layer of adsorbed PF3 on Mo/Si-terminated tetragonal MoSi2(110), A = 1.25 nm² / harmonic free energies on rev-vdW-DF2 (remark: not checked against measurements; rough, and ignores reactions) / equilibrium adlayer density at 300 °C in 10 Pa PF3 4.8 per nm² / equilibrium adlayer density at 400 °C in 10 Pa PF3 3.2 per nm²
layer of N adatoms on the Al-terminated (100) surface of NiAl, A = 1.0 nm² / harmonic free energies on rev-vdW-DF2 (remark: not checked against measurements; rough, and ignores reactions; a lower bound, as no denser layer was counted) / equilibrium adlayer density at 200 °C in 10 Pa N2 12.1 per nm² / equilibrium adlayer density at 300 °C in 10 Pa N2 12.1 per nm² / equilibrium adlayer density at 400 °C in 10 Pa N2 12.1 per nm²
layer of O adatoms on the Si-terminated (110) surface of Mo5Si3, A = 1.01 nm² / harmonic free energies on rev-vdW-DF2 (remark: not checked against measurements; rough, and ignores reactions; a lower bound, as no denser layer was counted) / equilibrium adlayer density at 200 °C in 10 Pa O2 23.9 per nm² / equilibrium adlayer density at 300 °C in 10 Pa O2 23.9 per nm² / equilibrium adlayer density at 400 °C in 10 Pa O2 23.9 per nm²
NH3-covered Ni/Si-terminated NiSi(010) (b < a < c setting), A = 1.16 nm² / harmonic free energies on rev-vdW-DF2 (remark: not checked against measurements; rough, and ignores reactions) / equilibrium adlayer density at 200 °C in 10 Pa NH3 0.0 per nm² / equilibrium adlayer density at 300 °C in 10 Pa NH3 0.0 per nm² / equilibrium adlayer density at 400 °C in 10 Pa NH3 0.0 per nm²
N adatom overlayer on Co(0001), A = 0.85 nm² / harmonic free energies on RPBE//rev-vdW-DF2 (remark: not checked against measurements; rough, and ignores reactions) / equilibrium adlayer density at 200 °C in 10 Pa N2 0.0 per nm² / equilibrium adlayer density at 300 °C in 10 Pa N2 0.0 per nm² / equilibrium adlayer density at 400 °C in 10 Pa N2 0.0 per nm²
PF3 adlayer on the Pt(111) surface, A = 1.29 nm² / harmonic free energies on optB88-vdW//rev-vdW-DF2 (remark: rough, and ignores reactions) / equilibrium adlayer density at 200 °C in 10 Pa PF3 3.9 per nm² / equilibrium adlayer density at 300 °C in 10 Pa PF3 3.1 per nm² / equilibrium adlayer density at 400 °C in 10 Pa PF3 0.0 per nm²
an adlayer of atomic O on Si-terminated HfSi(210) (axes b < c < a), 1.07 nm² cell / harmonic free energies on r2SCAN+rVV10//rev-vdW-DF2 (remark: not checked against measurements; rough, and ignores reactions; a lower bound, as no denser layer was counted) / equilibrium adlayer density at 200 °C in 10 Pa O2 15.0 per nm² / equilibrium adlayer density at 300 °C in 10 Pa O2 15.0 per nm² / equilibrium adlayer density at 400 °C in 10 Pa O2 15.0 per nm²
layer of CO adsorbed on the silicon/titanium-terminated (131) face of TiSi2 in the C54 structure (indexed with a < b < c), A = 1.11 nm² / harmonic free energies on RPBE//rev-vdW-DF2 (remark: not checked against measurements; rough, and ignores reactions) / equilibrium adlayer density at 200 °C in 10 Pa CO 0.9 per nm² / equilibrium adlayer density at 300 °C in 10 Pa CO 0.0 per nm² / equilibrium adlayer density at 400 °C in 10 Pa CO 0.0 per nm²
an adlayer of atomic H on Al/Ru-terminated RuAl(110), 1.01 nm² cell / harmonic free energies on optB88-vdW//rev-vdW-DF2 (remark: not checked against measurements; rough, and ignores reactions) / equilibrium adlayer density at 200 °C in 10 Pa H2 7.9 per nm² / equilibrium adlayer density at 300 °C in 10 Pa H2 7.9 per nm² / equilibrium adlayer density at 400 °C in 10 Pa H2 0.0 per nm²
atomic I adlayer on Si/Ti-terminated Ti5Si3(0001), A = 1.44 nm² / harmonic free energies on RPBE//rev-vdW-DF2 (remark: not checked against measurements; rough, and ignores reactions) / equilibrium adlayer density at 200 °C in 10 Pa I2 4.2 per nm² / equilibrium adlayer density at 300 °C in 10 Pa I2 4.2 per nm² / equilibrium adlayer density at 400 °C in 10 Pa I2 2.1 per nm²
NH3 adlayer on the Mo(110) surface, A = 1.12 nm² / harmonic free energies on RPBE//rev-vdW-DF2 (remark: rough, and ignores reactions) / equilibrium adlayer density at 200 °C in 10 Pa NH3 0.0 per nm² / equilibrium adlayer density at 300 °C in 10 Pa NH3 0.0 per nm² / equilibrium adlayer density at 400 °C in 10 Pa NH3 0.0 per nm²
atomic I adlayer on Co/Si-terminated CoSi2(110), A = 1.21 nm² / harmonic free energies on optB88-vdW//rev-vdW-DF2 (remark: not checked against measurements; rough, and ignores reactions; a lower bound, as no denser layer was counted) / equilibrium adlayer density at 200 °C in 10 Pa I2 7.4 per nm² / equilibrium adlayer density at 300 °C in 10 Pa I2 7.4 per nm²
PF3 adlayer on the Ir(111) surface, A = 1.03 nm² / harmonic free energies on optB88-vdW//rev-vdW-DF2 (remark: rough, and ignores reactions) / equilibrium adlayer density at 200 °C in 10 Pa PF3 3.9 per nm² / equilibrium adlayer density at 300 °C in 10 Pa PF3 3.9 per nm² / equilibrium adlayer density at 400 °C in 10 Pa PF3 3.9 per nm²